First-principles data

Q: What does PBEsol give for orthorhombic TaNb2VN4 [No. 25]?
A: The density of states within about 0.2 eV of the Fermi energy is 0.103 states/eV per atom, the Hill shear modulus is 238.7 GPa, the E_VRH is 580.3 GPa, the ν_VRH is 0.215, the isotropic aggregate V_P is 8.227 km/s and the aggregate shear-wave velocity V_S is 4.955 km/s.

Q: What does optB88-vdW give for CaLa2Ru [R-3m]?
A: The density of states within about 0.2 eV of the Fermi energy is 0.781 states/eV per atom and the mean Fermi velocity ⟨v_F⟩ is 2.724 10⁵ m/s.

Q: What does vdW-DF2 give for RuNi2Ge4 [R-3m]?
A: The density of states within about 0.2 eV of the Fermi energy is 0.508 states/eV per atom.

Task: estimate the r2SCAN-L result for rhombohedral NiCu2In4 [No. 166].
Answer: density of states within about 0.2 eV of the Fermi energy 0.441 states/eV per atom

Q: What does HSE06 give for monoclinic Pd4InGaAl4 [No. 12] (-1% [001] uniaxial strain)?
A: The density of states within about 0.2 eV of the Fermi energy is 0.215 states/eV per atom, the energy relative to the unstrained structure is 0.773 meV per atom and the applied uniaxial stress (σ > 0 for tension) is -1.491 GPa.

Q: What does r2SCAN+rVV10 give for delta′-NbN [P63/mmc] (+0.8% uniaxial strain along [0001])?
A: The density of states within about 0.2 eV of the Fermi energy is 0.180 states/eV per atom, the mean Fermi velocity ⟨v_F⟩ is 4.365 10⁵ m/s, the energy relative to the unstrained structure is 1.202 meV per atom and the applied uniaxial stress (σ > 0 for tension) is 4.927 GPa.

Task: estimate the r²SCAN result for tetragonal Sr2NbO4 [No. 139].
Answer: density of states within about 0.2 eV of the Fermi energy 0.418 states/eV per atom

Task: estimate the PBEsol result for monoclinic InAu2Bi [No. 6] (pressurized to 4 GPa).
Answer: density of states within about 0.2 eV of the Fermi energy 0.381 states/eV per atom and mean Fermi velocity ⟨v_F⟩ 9.625 10⁵ m/s

Q: What does r2SCAN+SOC give for tetragonal SrMgAu2 [No. 123]?
A: The density of states within about 0.2 eV of the Fermi energy is 0.455 states/eV per atom.

Task: estimate the r²SCAN result for LaNi2P2 [I4/mmm] (+2% biaxial strain in the (001) plane).
Answer: density of states within about 0.2 eV of the Fermi energy 0.386 states/eV per atom, direction-averaged ω_p 4.123 eV, unscreened plasma energy in the basal plane 3.939 eV, intraband plasma frequency ω_p (E ∥ c) 4.467 eV, orientationally averaged ρλ figure of merit 15.26 10⁻¹⁶ Ω m² and basal-plane ρλ 16.90 10⁻¹⁶ Ω m²

Q: What does vdW-DF3-opt2 give for hexagonal Au5Si [No. 189]?
A: The density of states within about 0.2 eV of the Fermi energy is 0.346 states/eV per atom.

Task: estimate the LDA result for rhombohedral PdCuO2 [No. 166].
Answer: density of states within about 0.2 eV of the Fermi energy 0.783 states/eV per atom, mean Fermi velocity ⟨v_F⟩ 3.074 10⁵ m/s, Hill shear modulus 53.91 GPa, E_VRH 148.4 GPa, elastic stiffness constant C11 224.1 GPa and elastic stiffness constant C12 138.0 GPa